Computed values

HSE06+D3(BJ) gives ReMoS3Te (space group P3m1, #156) (P = 1.5 GPa) an average volume per atom of 17 Å³/atom. DFT (PBEsol) predicts that BaRh2B2 (space group I4/mmm, #139) has a ΔHf of -0.5 eV per atom. DFT (PBEsol) gives TaNb2AsBi2 (space group Imm2) a modulus of rigidity (Hill average) of 55.27 GPa, a Hill Young's modulus EH of 146.2 GPa, a Voigt-Reuss-Hill Poisson ratio ν_VRH of 0.322, an aggregate compressional wave velocity VP of 4.283 km s⁻¹, a transverse sound velocity vt of the polycrystalline aggregate of 2.193 km s⁻¹ and an elastic Debye temperature θD of 266.4 K. HSE06 hybrid DFT gives TaGa2Al (space group I-4m2, #119) a compression modulus of 145 GPa.